{"compound": "ordered Hf0.5Zr0.5O2", "space_group": "Pc, no. 7", "system": "Pt(Hf) defect, polar orthorhombic phase, Hf and Zr in alternate (001) planes, charge -3, spin 1/2, about C1 symmetry, nucleus: O with 1 Hf at 1.99 Å, 1 Zr at 2.07 Å and 1 Pt at 2.26 Å, 2.26 Å from the atom with the most spin", "method": "HSE06 hybrid DFT", "remark": "this charge is never the stable one", "¹⁷O A_iso [MHz]": -94.8, "A_dip(¹⁷O) (A∥ = A_iso + 2A_dip) [MHz]": -21.1, "¹⁷O NQCC [MHz]": -3.58, "EFG asymmetry parameter η": 0.42, "Voronoi spin population of the atom [electrons]": 0.132, "s contribution to the site's PAW-sphere spin magnetisation [electrons]": 0.011}